Within r2SCAN+D3(BJ)-ATM, Zr4Ta4AgAu3 [I4mm] is found to have a mean density of states in a window of roughly ±0.4 eV centred on EF of 0.781 states/eV per atom.

CrAu2Pd [P4/mmm] was studied in PBEsol+SOC, where its mean density of states in a window of roughly ±0.4 eV centred on EF equals 0.675 states/eV per atom, its highest spin moment of any atom equals 3.464 Bohr magnetons and its largest absolute orbital contribution to an atom's magnetic moment equals 0.020 Bohr magnetons.

Ta2Ru [Fmmm] was studied in OFR2, where its mean density of states in a window of roughly ±0.4 eV centred on EF equals 0.799 states/eV per atom.

Within mBEEF, ZrNbGa [I4/mmm] is found to have a mean density of states in a window of roughly ±0.4 eV centred on EF of 0.758 states/eV per atom.

Within PBEsol, Ni3Au3Pd2 [C222] is found to have a mean density of states in a window of roughly ±0.4 eV centred on EF of 1.335 states/eV per atom, a spin polarization P close to the Fermi level of -48.25 %, a Voigt–Reuss–Hill shear modulus of 41.28 GPa, a modulus of elasticity (Hill average) of 115.7 GPa, an ω_max(Γ) of the simulation cell of 227.8 cm^-1 and a highest spin moment of any atom of 0.677 Bohr magnetons.

Re9C2N [P-62m] was studied in rVV10, where its mean density of states in a window of roughly ±0.4 eV centred on EF equals 0.421 states/eV per atom.

TaMoNb4W6 [I4/mmm] was studied in SG4, where its mean density of states in a window of roughly ±0.4 eV centred on EF equals 0.580 states/eV per atom, its Voigt–Reuss–Hill shear modulus equals 104.4 GPa, its modulus of elasticity (Hill average) equals 276.5 GPa, its ΔE_mix vs. P4/mmm TaNb2W3 and P4/mmm MoNb2W3 equals -0.659 meV per atom, its νH equals 0.324 and its speed of sound (longitudinal, polycrystalline) equals 5.204 km/s.

V3CrMo [Cmcm] was studied in vdW-DF-cx, where its mean density of states in a window of roughly ±0.4 eV centred on EF equals 1.145 states/eV per atom.

Within optB88-vdW, Ba2SrCa [Imm2] is found to have a mean density of states in a window of roughly ±0.4 eV centred on EF of 1.402 states/eV per atom.

Within HSE06, BaSrFe2Rh2P4 [C222] is found to have a mean density of states in a window of roughly ±0.4 eV centred on EF of 0.257 states/eV per atom, a Voigt–Reuss–Hill shear modulus of 60.84 GPa, a modulus of elasticity (Hill average) of 151.6 GPa, an ω_max(Γ) of the simulation cell of 448.1 cm^-1, a ΔE_mix vs. I-4m2 BaFeRhP2 and I-4m2 SrFeRhP2 of 6.742 meV per atom and a νH of 0.246.

Ba2SrCu3O6 [C2/m] (biaxially strained by +2.4% in the (100) plane, cell otherwise fixed) was studied in HSE06, where its mean density of states in a window of roughly ±0.4 eV centred on EF equals 0.155 states/eV per atom, its energy difference ΔE with respect to the unstrained lattice equals 13.85 meV per atom and its average in-plane stress (tensile positive) equals 6.020 GPa.

Within WC, AlAu [P-3m1] (superlattice period 4 + 4) (remark: doubtful) is found to have a mean density of states in a window of roughly ±0.4 eV centred on EF of 0.318 states/eV per atom.